Simulation summary

- GaAlInN3 [P3m1], neutral Ga vacancy, 24-atom cell: AM05 (remark: doubtful: the moment doesn't fit the electron count, so bands are partly filled on this k-mesh) total spin magnetic moment of the cell 1.279 μ_B, highest spin magnetic moment among all atomic sites 0.149 μ_B
- LiAuF6 [R-3, no. 148], Ni-on-Au substitution, 1/4 substitution: DFT-PBEsol total spin magnetic moment of the cell 1 μ_B, highest spin magnetic moment among all atomic sites 0.381 μ_B
- InAl4Sb5 [P1, no. 1], neutral Sb-site vacancy (site 3 of 5), supercell size: 30 atoms: DFT-HSE06 (remark: doubtful) total spin magnetic moment of the cell 0.500 μ_B, highest spin magnetic moment among all atomic sites 0.063 μ_B
- 2H-MoS2 [P6_3/mmc, no. 194], neutral Mo-site vacancy, supercell size: 24 atoms: DFT-HSE06 (remark: doubtful: the moment doesn't fit the electron count, so bands are partly filled on this k-mesh) total spin magnetic moment of the cell 1.5 μ_B, highest spin magnetic moment among all atomic sites 0.181 μ_B
- In3Al3As5Sb [Cm, no. 8], neutral As-site vacancy (next to 2 Al and 2 In), supercell size: 36 atoms: DFT-PBE (remark: doubtful) total spin magnetic moment of the cell 0.169 μ_B, highest spin magnetic moment among all atomic sites 0.017 μ_B
- GaAl5As4Sb2 [P1], Si substituting for Al (site 3 of 5), 1 in 10: DFT-PBEsol (remark: doubtful) total spin magnetic moment of the cell 0.103 μ_B, highest spin magnetic moment among all atomic sites 0.014 μ_B
- HgZnS2 [P3m1], Sb substituting for Hg (site 2 of 3), 1 in 9: HSEsol (remark: doubtful) total spin magnetic moment of the cell 0.500 μ_B, highest spin magnetic moment among all atomic sites 0.102 μ_B
- WTe2, neutral W-on-Te antisite in a sheet, supercell size: 36 atoms: DFT (LDA) (remark: doubtful: the moment doesn't fit the electron count, so bands are partly filled on this k-mesh) total spin magnetic moment of the cell 1.036 μ_B, highest spin magnetic moment among all atomic sites 0.502 μ_B
- SnSi3C4 [R3m, no. 160], neutral C self-interstitial, supercell size: 32 atoms: DFT-PBE (remark: doubtful: the moment doesn't fit the electron count, so bands are partly filled on this k-mesh) total spin magnetic moment of the cell 0.767 μ_B, highest spin magnetic moment among all atomic sites 0.240 μ_B
- Mg2SiGeO6 [Cm, no. 8], neutral Mg-site vacancy (6-fold site), supercell size: 30 atoms: DFT-PBE (remark: doubtful: the moment doesn't fit the electron count, so bands are partly filled on this k-mesh) total spin magnetic moment of the cell 1.864 μ_B, highest spin magnetic moment among all atomic sites 0.462 μ_B
- KO3Br [R3m, no. 160], neutral Br self-interstitial, supercell size: 45 atoms: DFT-PBE total spin magnetic moment of the cell 1 μ_B, highest spin magnetic moment among all atomic sites 0.407 μ_B
- WMoS3Te, Ta substituting for W in a sheet, 25% Ta: TPSS (remark: doubtful) total spin magnetic moment of the cell 0.026 μ_B, highest spin magnetic moment among all atomic sites 0.003 μ_B
- Rb3Mn2Cl7 [I4/mmm], O substituting for Cl (site 3 of 3), 14.3% O: PBEsol+U total spin magnetic moment of the cell 9 μ_B, highest spin magnetic moment among all atomic sites 4.335 μ_B
- MgZn3O4 [Pmm2, no. 25], neutral Zn-site vacancy (site 2 of 2), supercell size: 32 atoms: DFT-PBE total spin magnetic moment of the cell 2 μ_B, highest spin magnetic moment among all atomic sites 0.252 μ_B
- SnSi4C5 [R3m, no. 160], neutral Si-site vacancy (site 1 of 4), supercell size: 30 atoms: r2SCAN+rVV10 (remark: doubtful: the moment doesn't fit the electron count, so bands are partly filled on this k-mesh) total spin magnetic moment of the cell 1.131 μ_B, highest spin magnetic moment among all atomic sites 0.267 μ_B
- KNa2AuO2 [Pnnm], neutral K vacancy, 24-atom cell: PW91 (remark: doubtful) total spin magnetic moment of the cell 0.999 μ_B